DFT results

rutile tin dioxide (No. 136), C<sub>O</sub> center, charge -1, 1 unpaired electron, no free-carrier scattering, 1e20 defects/cm³, averaged over directions
functional: PBEsol (partly with r²SCAN force constants) + T-matrix and Boltzmann transport
remark: the same calculation in r2SCAN missed its lab check on dopants that give free carriers; leaves out scattering by the defect's spin or reorientation
lattice thermal conductivity at 300 K (with only the defect's mass change): 38.2 W/(m K)

wurtzite GaN with 37.5% Zn and 12.5% Mo on the cation sublattice, stress-free, one quasi-random Ga24Zn18Mo6N48 cell, lowest unconstrained path found for polarization reversal in 48 formula units
functional: PBEsol
remark: not checked against measurements; a structure wasn't relaxed in its final electronic state; a structure has almost no gap, so the k-mesh may be too coarse; sensitive to the k-mesh or electronic state
switching barrier: 74.4 meV per formula unit

hydrogen interstitial defect in amorphous In-Ga-Zn oxide of metal composition In:Ga:Zn = 2:2:1, 168-atom sample no. 2, Fermi level at the conduction band minimum, against ½H2
functional: HSE06
remark: a learned potential made the glass; not checked against measurements
formation energy at the most stable site (charge -1, counting only the hydride at -1): 0.20 eV

HfO2 (Pca21), Sr on Hf's site next to Ta on Hf's site, charge -2, spin 1/2, about C1 symmetry, nucleus: Hf with 7 O at 2.03 to 2.25 Å, 3.37 Å from the atom with the most spin
functional: r²SCAN on HSE06 geometries
remark: the electron may be partly the host's own
net spin on the atom (in its Voronoi cell): 0.010 electrons

single Co atom adsorbed at a close-packed step of Ni(100)
functional: RPBE
distance to the nearest Ni atom (at the step's foot): 2.34 Å
Bader charge (at the step's foot): 0.17 e
magnitude of its Hirshfeld spin moment (at the step's foot): 2.10 μB

ZB gallium arsenide, nearest-neighbor v<sub>Ga</sub>–As<sub>Ga</sub> pair, charge 0, spin 1/2, about C1 symmetry, nucleus: As with 3 Ga at 2.41 to 2.45 Å, 3.67 Å from the atom with the most spin
functional: PBEsol on HSE06 geometries
remark: probably depends on the cell's size
quadrupole coupling eQVzz/h of ⁷⁵As: -40.7 MHz
net spin on the atom (in its Voronoi cell): 0.056 electrons

transfer of one hydrogen atom from AlH(CH<sub>3</sub>)<sub>2</sub>* to the surface, leaving Al(CH<sub>3</sub>)<sub>2</sub>*, on Al/Rh-terminated RhAl(110) with Rh preadsorbed at an areal density of 15.8 nm⁻², 1.01 nm² cell
functional: optB88-vdW//rev-vdW-DF2
remark: the same calculation in rev-vdW-DF2 missed its lab check on clean surfaces' barriers; the top lies below the separated reactants or products
energy of the transition state relative to the gas-phase reactant: -3.09 eV

NiCp(NO) adsorbed on Ni-terminated δ-Ni2Si(100) (axes b < a < c) precovered with 15.3 Si per nm², 1.05 nm² cell
functional: r²SCAN+rVV10//rev-vdW-DF2
remark: the same calculation in rev-vdW-DF2 missed its lab check on clean surfaces
adsorption energy (negative if bound): -2.83 eV